Computed values

ordered Sn0.4Ge0.6Se0.4S0.6 (Cm); HSE06; computed Eg 0.2 eV
MgZn4Al2 (C2/m); PBEsol; lowest ω_opt(Γ) (< 0 if imaginary) 73.72 cm^-1; e-ph coupling constant 0.475; mean free path of electrons at 300 K 11.64 nm
Si2CGe (P3m1), biaxially strained by +1.6% in the (0001) plane; PBEsol; density of states N(E) averaged over approximately EF ± 0.2 eV 0.237 states/eV per atom; mean carrier speed at the Fermi energy 4.893 10⁵ m/s; c-axis unscreened plasma energy 1.980 eV; orientation-averaged ρλ product 24.25 10⁻¹⁶ Ω m²; basal-plane resistivity scaling figure of merit (ρ0λ) 18.56 10⁻¹⁶ Ω m²; ρ × λ parallel to the c axis 62.63 10⁻¹⁶ Ω m²
GaGe (P4/nmm); PBEsol; cell volume per atom 18 Å3/atom
Ba2N2F (C2/c); vdW-DF3-opt2; ΔHf -1.7 eV/atom
Bi2Cd4O (I4/mmm); r2SCAN; lowest ω_opt(Γ) (< 0 if imaginary) -34.57 cm^-1
zircon-type ScVO4 (I41/amd); r2SCAN; highest zone-center phonon frequency of the computed cell 935.7 cm^-1
GaNi8 (I4/mmm); r2SCAN; computed Eg 0.0 eV